compound, symmetry, case, method, remark, surface energy γ [J m-2], experiment
CsScMnBr6, P312, "(11-20) surface, 3.4 Å film", HSE, -, 0.1, -
tetragonal MnNb8, I4/mmm, "(100) slab, 9.7 Å thick film", optB88-vdW, doubtful: it includes the strain energy of another functional's geometry, 2.6, -
tetragonal Ru4NbHf5, P4/mmm, "(101) slab, 12.6 Å thick film", r²SCAN+rVV10, -, 3.1, -
Nb4MoGe3, I4/mcm, "(101) surface, 4.5 Å film", r²SCAN, -, 1.8, -
YHfSb, P4/nmm, "(100) surface, 8.5 Å film", GGA-PBEsol, -, 1.5, -
Hf2ZrIn3, Cmmm, "(010) surface, 13.1 Å film", WC, doubtful: it includes the strain energy of another functional's geometry, 1.5, -
Pt2Ni8Ga, C2/m, "(001) surface, 10.9 Å film", HSE, doubtful: it includes the strain energy of another functional's geometry, 1.7, -
Ca5Zn4Ga, P4/mmm, "(101) surface, 3.5 Å film", GGA-PBEsol, -, 0.9, -
CaRuSn, P4/nmm, "(100) surface, 11.3 Å film", GGA-PBEsol, -, 1.3, -
orthorhombic VTi3, Cmcm, "(001) slab, 8.5 Å thick film", MEAM (force field), -, 2.4, -
monoclinic Pt4Co3W2, C2/m, "(100) slab, 12.1 Å thick film", r²SCAN, doubtful: it includes the strain energy of another functional's geometry, 2.9, -
hexagonal Mg4Ca3, P63/m, "(10-10) slab, 8.1 Å thick film", HSE, doubtful: it includes the strain energy of another functional's geometry, 0.6, -
tetragonal RuV8, I4/mmm, "(101) slab, 5.6 Å thick film", WC, doubtful: it includes the strain energy of another functional's geometry, 3.1, -
monoclinic TaTiO4, P2/c, "(010) slab, 5.6 Å thick film", r²SCAN+D3(BJ)-ATM, doubtful: it includes the strain energy of another functional's geometry, 1.1, -
InP, P42/mnm, "(100) surface, 10.8 Å film", r²SCAN, -, 0.5, "InP (F-43m): surface energy = 0.86 J/m² ((110) face, fracture surface energy)"
tetragonal Nb2Hf3C3N2, I4/mmm, "(110) slab, 9.0 Å thick film", r²SCAN+SOC, doubtful: it includes the strain energy of another functional's geometry, 1.6, -
trigonal IrBaGeO6, P312, "(11-20) slab, 7.7 Å thick film", GGA-PBEsol, not the ground state, 0.7, -
orthorhombic GaInNAs, Pmc21, "(110) slab, 16.4 Å thick film", GGA-PBEsol, -, 0.7, -
tetragonal AlCu2Y3, P4/mmm, "(110) slab, 9.7 Å thick film", r²SCAN, -, 1.2, -
trigonal V2Ta2CN3, P3m1, "(11-20) slab, 6.2 Å thick film", HSE, doubtful: it includes the strain energy of another functional's geometry, 1.2, -
tetragonal GaZnIr2, P4/mmm, "(110) slab, 12.7 Å thick film", WC, doubtful: it includes the strain energy of another functional's geometry, 2.0, -
orthorhombic Ga5Co2Sr, Immm, "(100) slab, 4.0 Å thick film", HSE, doubtful: it includes the strain energy of another functional's geometry, 1.1, -
trigonal Rh3Mn2Sb, P-3m1, "(11-20) slab, 8.7 Å thick film", HSE, doubtful: it includes the strain energy of another functional's geometry, 1.6, -
tetragonal MoTa4, I4/m, "(100) slab, 7.3 Å thick film", EAM (force field), -, 2.4, -
PtAg3, I4/mmm, "(100) surface, 8.1 Å film", MACE-MPA-0 (machine-learned potential), -, 1.0, -
tetragonal Ir2CeGe2, P4/nmm, "(100) slab, 8.4 Å thick film", SOGGA, doubtful: it includes the strain energy of another functional's geometry, 1.7, -
FePt5, P-62m, "(10-10) surface, 8.2 Å film", SevenNet-0 (machine-learned potential), -, 1.6, -
monoclinic GaLa3O, C2/m, "(110) slab, 12.4 Å thick film", SOGGA, doubtful: it includes the strain energy of another functional's geometry, 0.9, -
Cu2ZnO3, Pmmn, "(100) surface, 3.9 Å film", GGA-PBEsol, -, 1.0, -
tetragonal Nb2TaSi2, P4/mbm, "(100) slab, 6.7 Å thick film", optB88-vdW, doubtful: it includes the strain energy of another functional's geometry, 2.6, -
LaZn3Si, I4mm, "(100) surface, 6.2 Å film", BEEF-vdW, doubtful: it includes the strain energy of another functional's geometry, 1.2, -
CoNi5, P4/mmm, "(110) surface, 3.5 Å film", PET-OMat-S (machine-learned potential), -, 2.4, -